DFT results

OH-terminated α-cristobalite SiO2(101), 4.9 single SiOH/nm², reaction O-Mn(iPr-amd)* + H2S → O-Mn(SH)* + HiPr-amd (co-reactant's ligand exchange; following O-H* + Mn(iPr-amd)2 → O-Mn(iPr-amd)* + HiPr-amd; the grafted Mn is bonded to one O and one OH of the surface; iPr-amd = N,N'-diisopropylacetamidinato), 1.63 nm² supercell by rev-vdW-DF2//r2SCAN+rVV10 (remark: r2SCAN+rVV10 missed its lab check on barriers; a barrierless path may exist; a lower path may exist) => activation energy with respect to the adsorbed reactant 0.22 eV, TS energy vs. separated reactants -0.21 eV, energy barrier of the reverse surface reaction, from adsorbed products 1.15 eV, ΔE‡_overall, largest rise from any state to a subsequent one, desorption step included 1.72 eV
(2×1)-reconstructed Si(100) carrying one Cl on every dimer atom, etch step (*Ge)(*Si)(*SiCl)SiCl + Cl(g) → (*Si)(*SiCl)SiCl2 + *Ge• (Cl• breaking the Si-Ge back bond, from the Si side; Ge in place of one of the site's Si neighbours), 1.18 nm² supercell by RPBE//r2SCAN+rVV10 (remark: r2SCAN+rVV10 missed its lab check on barriers; its electronic state is in doubt; other bonds change too; semilocal DFT tends to lower or remove radicals' barriers; the etchant has already bound at the start; the path was followed in a higher electronic state; the saddle may be that of another motion) => reaction barrier with respect to the adsorbed reactant 0.33 eV, highest overall barrier between any state and a later state on the energy profile 0.33 eV
otherwise clean Ge(001)-2×1, reaction CH3* → CH2* + H* (decomposition of an adsorbed fragment; the group's H moves to a surface Ge atom that is three or more bonds from its site) at the two atoms of one dimer (Ge-CH3 and Ge-H), 2.56 nm² cell by RPBE//r2SCAN+rVV10 (remark: r2SCAN+rVV10 missed its lab check on barriers; a lower path may exist; may be too high, as neighbouring dimers tilt alike at a saddle) => activation barrier 2.90 eV